Calculated properties

* Cu<sub>2</sub>Mg<sub>2</sub>Ca(1 1 0) surface (space group No. 36), 8.1-Å-thick slab: HSE DOS near E<sub>F</sub> (about ±0.2 eV) 0.448 states/eV per atom
* SnAuPdSb, (11-20) surface slab, about 8 Å thick, with lead in place of the outermost tin: optB88-vdW DOS near E<sub>F</sub> (about ±0.2 eV) 0.460 states/eV per atom
* NpAs (space group Fm-3m), (001) surface, 8.6 Å film: r²SCAN DOS near E<sub>F</sub> (about ±0.2 eV) 1.014 states/eV per atom, spin polarization near the Fermi level 95.56 %, largest on-site spin moment 3.690 μB
* Pt<sub>2</sub>La<sub>3</sub>Ge<sub>4</sub>(0 1 0) surface (space group No. 12), 4.3-Å-thick slab: r²SCAN DOS near E<sub>F</sub> (about ±0.2 eV) 0.759 states/eV per atom
* Ru<sub>7</sub>Mo (space group No. 187): r2SCAN+SOC DOS near E<sub>F</sub> (about ±0.2 eV) 0.847 states/eV per atom
* titanium digermanide (space group No. 180): HSE DOS near E<sub>F</sub> (about ±0.2 eV) 0.361 states/eV per atom
* Hf4Fe (space group I4/m), (100) surface, 7.7 Å film: HSE DOS near E<sub>F</sub> (about ±0.2 eV) 0.670 states/eV per atom, spin polarization near the Fermi level 25.90 %, largest on-site spin moment 2.039 μB
* FeTlS<sub>2</sub>(1 0 0) surface (space group No. 12), 10.1-Å-thick slab: mBEEF (remark: not the ground state; doubtful) DOS near E<sub>F</sub> (about ±0.2 eV) 0.876 states/eV per atom